Computed values

In$_{2}$GeTe$_{4}$ (No. 82) by r2SCAN, of the electrons alone, at long wavelengths -> birefringence 0.012, refractive index 3.291